Computed values

Crystal	Space group	Method	Computed E$_g$ (direct) [eV]	Computed E$_g$^SOC [eV]
InRbCs$_2$O$_3$	C2/m, monoclinic	HSE06	3.57	3.57